Computed values

| compound | space group | case | theory | emission FWHM at room temperature for hole capture in charge state -1 [eV] |
|---|---|---|---|---|
| In6TeO12 | R-3 | N on O's site, site 18f at 0.03 0.18 0.88 | r2SCAN with HSE06 band edges | 0.58 |